Simulation summary

Calculations on the gas-phase unimolecular decomposition of the WCl4(NH2) cation to WCl3(NH2) + Cl⁺ with ωB97M-V//ωB97X-D3(BJ) (remark: not checked against measurements) yield a ΔE_diss(0 K) of 7.70 eV.
With ωB97M-V//ωB97X-D3(BJ), we obtain for gas-phase bond cleavage in HfFCl2⁻ yielding HfCl2 + F⁻ (remark: not checked against measurements) a ΔE_diss(0 K) of 4.65 eV.
With ωB97M-V//ωB97X-D3(BJ), we obtain for the gas-phase unimolecular decomposition of the RhCl2(NH2) cation to RhCl(NH2) + Cl⁺ (remark: not checked against measurements; a ground state's spin is unsure) a ΔE_diss(0 K) of 6.36 eV.
Calculations on the gas-phase dissociation SnMe2(NMe2)⁻ → SnMe2⁻ + NMe2 with ωB97M-V//ωB97X-D3(BJ) (remark: not checked against measurements) yield a ΔE_diss(0 K) of 2.54 eV.
With ωB97M-V//ωB97X-D3(BJ), we obtain for the gas-phase dissociation InMe2(O2CH)⁺ → InMe(O2CH) + CH3⁺ (remark: not checked against measurements) a ΔE_diss(0 K) of 3.68 eV.
Calculations on the gas-phase dissociation MoO2(OMe)2⁻ → MoO(OMe)2 + O⁻ with ωB97M-V//ωB97X-D3(BJ) (remark: not checked against measurements; unsure, as CCSD(T) disagrees; a ground state's spin is unsure) yield a ΔE_diss(0 K) of 6.31 eV.
Calculations on the gas-phase dissociation InMe2(SMe)⁻ → InMe(SMe)⁻ + CH3 with ωB97M-V//ωB97X-D3(BJ) (remark: not checked against measurements) yield a ΔE_diss(0 K) of 1.39 eV.
With ωB97M-V//ωB97X-D3(BJ), we obtain for the gas-phase dissociation Si(OEt)2⁺ → Si(OEt)⁺ + OEt (remark: not checked against measurements; a structure keeps a stray imaginary mode) a ΔE_diss(0 K) of 2.31 eV.
Calculations on the dissociation of SnH3I⁻ into SnH3⁻ and I in the gas phase with ωB97M-V//ωB97X-D3(BJ) (remark: not checked against measurements) yield a ΔE_diss(0 K) of 1.75 eV.
With ωB97M-V//ωB97X-D3(BJ), we obtain for the gas-phase dissociation iBu⁻ → CH3CH(CH)CH3 + H⁻ (parent molecule: isobutyl radical) (remark: not checked against measurements) a ΔE_diss(0 K) of 3.91 eV.
With ωB97M-V//ωB97X-D3(BJ), we obtain for the gas-phase unimolecular decomposition of the InF(NH2)2 cation to In(NH2)2 + F⁺ (remark: not checked against measurements) a ΔE_diss(0 K) of 13.29 eV.
Calculations on the gas-phase dissociation FeO(OH)⁺ → FeO + OH⁺ with ωB97M-V//ωB97X-D3(BJ) (remark: not checked against measurements; the double hybrid and the other functionals disagree) yield a ΔE_diss(0 K) of 6.98 eV.
With ωB97M-V//ωB97X-D3(BJ), we obtain for the gas-phase dissociation BEtCl2⁻ → BCl2 + C2H5⁻ (remark: not checked against measurements; the ion is at best metastable) a ΔE_diss(0 K) of 4.68 eV.
With ωB97M-V//ωB97X-D3(BJ), we obtain for the gas-phase dissociation SeMe⁻ → Se + CH3⁻ (remark: not checked against measurements) a ΔE_diss(0 K) of 4.30 eV.
With ωB97M-V//ωB97X-D3(BJ), we obtain for the gas-phase dissociation MoOCl(NH2)⁺ → MoCl(NH2)⁺ + O (remark: not checked against measurements) a ΔE_diss(0 K) of 5.93 eV.
Calculations on gas-phase cleavage of the parent ion WOF4(AsH3)⁺ into the fragment ion WOF3(AsH3)⁺ and atomic F with ωB97M-V//ωB97X-D3(BJ) (remark: not checked against measurements) yield a ΔE_diss(0 K) of 2.98 eV.
With ωB97M-V//ωB97X-D3(BJ), we obtain for the gas-phase dissociation AlMe(iBu)⁺ → Al(iBu)⁺ + CH3 (remark: not checked against measurements) a ΔE_diss(0 K) of 3.37 eV.
With ωB97M-V//ωB97X-D3(BJ), we obtain for the gas-phase dissociation Ga(vinyl)2⁻ → Ga(vinyl) + C2H3⁻ (remark: not checked against measurements) a ΔE_diss(0 K) of 2.32 eV.
With ωB97M-V//ωB97X-D3(BJ), we obtain for the gas-phase dissociation BH3(OMe2)⁻ (in loosely held pieces) → BH2(OMe2) + H⁻ (remark: not checked against measurements; the ion is at best metastable; a dipole-bound anion wouldn't show in this basis) a ΔE_diss(0 K) of 3.11 eV.
Calculations on the gas-phase dissociation ZnCl(acac)⁺ → ZnCl⁺ + acac (acac: acetylacetonato) with ωB97M-V//ωB97X-D3(BJ) (remark: not checked against measurements) yield a ΔE_diss(0 K) of 4.26 eV.
Calculations on the gas-phase dissociation Se(NMe2)(OH)⁻ → Se(OH) + NMe2⁻ with ωB97M-V//ωB97X-D3(BJ) (remark: not checked against measurements) yield a ΔE_diss(0 K) of 1.96 eV.
Calculations on the gas-phase dissociation TaMeCl3⁺ → TaMeCl2⁺ + Cl with ωB97M-V//ωB97X-D3(BJ) (remark: not checked against measurements) yield a ΔE_diss(0 K) of 4.90 eV.
With ωB97M-V//ωB97X-D3(BJ), we obtain for gas-phase bond cleavage in SnClBr2⁻ yielding SnBr2 + Cl⁻ (remark: not checked against measurements) a ΔE_diss(0 K) of 2.41 eV.
With ωB97M-V//ωB97X-D3(BJ), we obtain for the gas-phase dissociation MoO2Me⁻ → MoO2⁻ + CH3 (remark: not checked against measurements; a ground state's spin is unsure) a ΔE_diss(0 K) of 2.90 eV.
Calculations on the gas-phase dissociation SbF5⁺ → SbF4 + F⁺ with ωB97M-V//ωB97X-D3(BJ) (remark: not checked against measurements) yield a ΔE_diss(0 K) of 7.73 eV.
Calculations on the gas-phase dissociation SiI(NMe2)2⁺ → SiI(NMe2)⁺ + NMe2 with ωB97M-V//ωB97X-D3(BJ) (remark: not checked against measurements) yield a ΔE_diss(0 K) of 4.52 eV.
With ωB97M-V//ωB97X-D3(BJ), we obtain for the gas-phase dissociation Si(nPr)F2⁻ → SiF2⁻ + nPr (remark: not checked against measurements) a ΔE_diss(0 K) of 3.02 eV.
With ωB97M-V//ωB97X-D3(BJ), we obtain for the reaction BF(NH3)⁺(g) → BF⁺(g) + NH3(g) (remark: not checked against measurements) a ΔE_diss(0 K) of 3.91 eV.
Calculations on the gas-phase unimolecular decomposition of the CF2Cl cation to CFCl + F⁺ with ωB97M-V//ωB97X-D3(BJ) (remark: not checked against measurements) yield a ΔE_diss(0 K) of 12.96 eV.
Calculations on the gas-phase dissociation RhCp(C2Me2)(CO)⁻ (rearranged) → Rh(C2Me2)(CO)⁻ + Cp (C2Me2: 2-butyne) with ωB97M-V//ωB97X-D3(BJ) (remark: not checked against measurements) yield a ΔE_diss(0 K) of 2.02 eV.
With ωB97M-V//ωB97X-D3(BJ), we obtain for gas-phase bond cleavage in ZrH3⁻ yielding ZrH2 + H⁻ (remark: not checked against measurements; a ground state's spin is unsure) a ΔE_diss(0 K) of 3.08 eV.
With ωB97M-V//ωB97X-D3(BJ), we obtain for the gas-phase dissociation SiF(NHMe)⁺ → SiF⁺ + NHMe (remark: not checked against measurements) a ΔE_diss(0 K) of 2.49 eV.